{"formula": "gas-phase ion-pair formation e⁻ + MoCl3(OtBu) → MoCl3⁻ + OtBu⁺ (rearranged) + e⁻", "xc": "PBE0-D3(BJ)//ωB97X-D3(BJ)", "remark": "not checked against measurements", "thermochemical threshold at 0 K [eV]": 6.92}
{"formula": "the gas-phase dissociative ionization e⁻ + Ta(NtBu)(NMe2) → Ta(NMe2)⁺ + NtBu + 2 e⁻", "xc": "ωB97M-V//ωB97X-D3(BJ)", "remark": "not checked against measurements; a ground state's spin is unsure", "thermochemical threshold at 0 K [eV]": 12.43}
{"formula": "the gas-phase ion-pair formation e⁻ + Ti(SiMe3)Cl3 → TiCl3⁻ + SiMe3⁺ + e⁻", "xc": "ωB97M-V//ωB97X-D3(BJ)", "remark": "not checked against measurements", "thermochemical threshold at 0 K [eV]": 5.76}
{"formula": "the gas-phase ion-pair formation e⁻ + SeMe(SMe) → Se(SMe)⁻ + CH3⁺ + e⁻", "xc": "ωB97M-V//ωB97X-D3(BJ)", "remark": "not checked against measurements", "thermochemical threshold at 0 K [eV]": 10.23}